InGa2Al3P6 (Pm), zinc at the gallium position (site 2 of 2), 1 in every 4 substituted
functional: PET-OMAD-S (machine-learned potential)
substitutional energy: 0.8 eV

ferroelectric sodium nitrite (110) surface, slab thickness = 8.9 Å
functional: PBE
EA: 3.2 eV

δ-hafnium mononitride (001) surface, slab thickness = 6.7 Å
functional: PBEsol
work function Φ: 2.3 eV
observed: HfN (Fm-3m): work function = 3.7 eV

ordered SiAs0.5P0.5 (Cm), ultrathin sheet, number of layers: 1
functional: PBE+D4
remark: doubtful: it includes the strain energy of another functional's geometry
enthalpy of formation: 0.0 eV/atom

In3P2As (100) surface (I4/mmm), slab thickness = 7.8 Å
functional: r2SCAN
work function Φ: 4.9 eV

A-type lutetium(III) oxide (0001) surface, slab thickness = 17.2 Å
functional: WC
VBM depth below vacuum: 6.4 eV

ditantalum silicide (Ta2Si) (I4/mcm)
functional: r²SCAN+rVV10
DOS within ~0.4 eV of EF: 0.539 states/eV per atom

Fe2Co (Fmmm), (010) surface, 9.9 Å film
functional: PBEsol
mean nearest-neighbor separation: 2.395 angstrom
film thickness (nucleus to nucleus): 7.983 angstrom
minimum nearest-neighbour distance: 2.345 angstrom

Sb2S3, Cd substituting for Sb (5-fold site) in a sheet, 8.33% Cd
functional: PBE
thickness d from the bottommost to the topmost atom: 5.129 angstrom
average distance from the dopant site to its 5 nearest neighbors: 2.698 angstrom
per-atom area change ΔA/A0: -2.559 %

PbSnO2 (P4/nmm), ultrathin sheet, 5L
functional: PBE+D3(BJ)
remark: doubtful
VBM depth below vacuum: 3.4 eV

LiFe2ZnAs2 (P4mm), Ni substituting for Li, 1 in 4
functional: r2SCAN
DOS within ~0.4 eV of EF: 0.602 states/eV per atom

ordered Cd0.5Hg0.5S (R3m), arsenic at the sulfur position (next to 3 Cd and 1 Hg), 1 in every 14 substituted
functional: r2SCAN
substitutional energy: 2.2 eV

W2MoSi6 (001) surface (C222), slab thickness = 13.1 Å
functional: PBE
work function Φ: 4.4 eV

LuVS4 (I4_1/amd), titanium at the vanadium position, 1 in every 6 substituted
functional: PBEsol
length of lattice vector a: 8.725 angstrom
cell parameter along the c axis: 7.117 angstrom
average distance from the dopant site to its 4 nearest neighbors: 2.209 angstrom
change in average atomic volume: 0.830 %

ordered W0.25Mo0.75S2 (Pm)
functional: PBE+D3(BJ)
enthalpy of formation: -0.8 eV/atom

MgZn5O6 (Cm), neutral zinc vacancy defect (site 4 of 5), 24-site supercell, all Δμ = 0 relative to the elemental phases
functional: SevenNet-0 (machine-learned potential)
E_form: 5.5 eV

PtAuSn8 (010) surface (C222), slab thickness = 5.9 Å
functional: PBE
computed VBM–CBM gap: 0.0 eV

PbSnTe2, (110) film, about 10 Å thick ({100} on the underlying cubic axes), with Zn for the outermost Sn
functional: LDA
work function Φ: 5.1 eV

rhombohedral antimony (R-3m), neutral single vacancy, supercell size: 32 atoms
functional: TPSS
DOS within ~0.4 eV of EF: 0.349 states/eV per atom

BST50 (BaSrTi2O6) (R3m)
functional: r2SCAN
enthalpy of formation: -3.4 eV/atom

HfSSe (P3m1), ultrathin sheet, 4L
functional: PBE+D3(BJ)
mean nearest-neighbor separation: 2.585 angstrom
thickness d from the bottommost to the topmost atom: 20.85 angstrom
average interlayer distance d: 5.935 angstrom

Ba3Ti2NbO9 (P-3m1)
functional: r2SCAN
computed VBM–CBM gap: 0.0 eV

KMnS2 (C2/c)
functional: SevenNet-0 (machine-learned potential)
remark: without LO-TO splitting
highest optical phonon frequency at Γ: 442 cm⁻¹

InAlPAs (11-20) surface (R3m), slab thickness = 8.2 Å
functional: PBE
computed direct gap Eg,dir: 1.485 eV